HSE06 on r2SCAN geometries predicts that an O atom (bonded to 1 In, 1 Ga and 1 Zn; 3.51 Å from the defect) at interstitial H (charge -1; as a hydroxyl; nearest metals Zn at 2.4 Å, Ga at 2.5 Å, Ga at 2.5 Å, In at 2.7 Å and Zn at 3.2 Å) in am-InGaZnO4 (remark: such values missed their lab check; a learned potential made the glass; metals trap two of the electrons, and in HSE06 such forms are almost never as stable as charge +1; includes a lasting rearrangement of the glass) has a quadrupole coupling C_Q of ¹⁷O of 4.59 MHz.

HSE06 on r2SCAN geometries predicts that an O atom (bonded to 1 Ga and 2 Zn; 2.97 Å from the defect) at interstitial H (charge -1; as a hydroxyl; nearest metals Ga at 2.3 Å, Zn at 2.4 Å, Zn at 2.5 Å, Ga at 2.6 Å and In at 2.8 Å) in amorphous phase of In-Ga-Zn-O with 1:1:2 cation stoichiometry (remark: such values missed their lab check; a learned potential made the glass; metals trap two of the electrons, and in HSE06 such forms are almost never as stable as charge +1; includes a lasting rearrangement of the glass) has a quadrupole coupling C_Q of ¹⁷O of 5.38 MHz.